Computed values

fcc Cu symmetric tilt Σ5 (310)/[001] GB with Fe solute, solute swapped for a Cu atom 1.1 Å from the plane of the boundary, one per 0.81 nm² of boundary area by r²SCAN (remark: this method missed its lab check) → solute binding energy relative to a substitutional site in bulk Cu, negative if bound 0.10 eV
molybdenum at the coincidence-lattice interface of copper (111) with the nitrogen-terminated (0001) face of WC-type TaN, one solute per 0.66 nm² of interface, lattice-matched at 4:3 surface cells with a 30° twist, mismatch strain of -0.6% and -0.6% taken up by TaN by PBEsol (remark: not checked against measurements; an idealized interface, with no sites tried inside the TaN; the two sides sheared, so it depends on the coverage) → lowest segregation energy, referenced to a substitutional site in bulk Cu (negative values favour segregation) -2.22 eV
Mo at the coincidence-site interface formed by joining Cu(111) to Ru(0001), solute replacing Cu at its most open site, area per solute 0.72 nm², 13:12 surface unit-cell matching, misorientation 16.1°, Ru ε = -2.7% / -2.7% by r²SCAN (remark: not checked against measurements; an idealized interface, with no sites tried inside the Ru) → solute binding energy relative to a substitutional site in bulk Cu, negative if bound -1.27 eV